[RPBE//rev-vdW-DF2] reaction Al(Cp)* → Al* + (Cp)* on Al/Ru-terminated RuAl(110) (remark: this method puts whole depositions too far uphill; an adsorbate's ring lies on the surface, and has nearly left its metal): reaction energy (each species adsorbed separately) = -0.36 eV
[TASK] O vacancy with added 2 H near the interface of SiO2 on the polar faces of 4H-SiC (model 3), 0.8 Å from interface 1 on the amorphous SiO2 side, Si-face (0001) 4H-SiC/SiO2 interface (remark: one site in one model; one charge is only metastable; the same calculation in HSE06 missed its lab check): transition level above valence band of 4H-SiC (+1/0) = -0.24 eV, transition level above valence band of 4H-SiC (0/-1) = 3.27 eV